Rb2PdF6 [Fm-3m, cubic], -2% biaxial strain in the (001) plane; PBEsol; lowest optical phonon at the zone centre (negative if imaginary): 56.73 cm⁻¹; mean electronic relative permittivity: 2.377; long-wavelength refractive index (mean over directions): 1.542; birefringence (extraordinary less ordinary index): 0.000
LiMnRhO4 [Imma, orthorhombic], -1% uniaxial strain along [100]; PBEsol; largest spin moment on one atom: 2.439 μB; energy relative to the unstrained cell: 0.640 meV/atom; uniaxial stress, positive in tension: -1.913 GPa